At the r²SCAN+D3(BJ) level, Zr2NbSe6 (zirconium niobium selenide) (No. 12) shows an average volume per atom of 25 Å^3/atom.
At the DFT (r2SCAN) level, Ag1 Ca4 Cu1 P4 Pd2 (No. 44) shows an average volume per atom of 20 Å^3/atom.